Calculated properties

Mg2Hg2ZnS5 (R3m) (-2.25% biaxial strain in the (11-20) plane, other dimensions held) was studied in MACE-MPA-0 (machine-learned potential), where its lowest ω_opt(Γ) (< 0 if imaginary) equals 18.93 cm⁻¹.

Within r2SCAN, Ag2HgSnS3Se (Cm) is found to have a lowest ω_opt(Γ) (< 0 if imaginary) of 19.86 cm⁻¹.

Within r2SCAN, cinnabar-type CdTe (P3121) (+1% uniaxial strain along [1-100], other dimensions held) is found to have a lowest ω_opt(Γ) (< 0 if imaginary) of 19.15 cm⁻¹.

CdLa3O (Pm-3m) was studied in optB88-vdW, where its lowest ω_opt(Γ) (< 0 if imaginary) equals 74.79 cm⁻¹.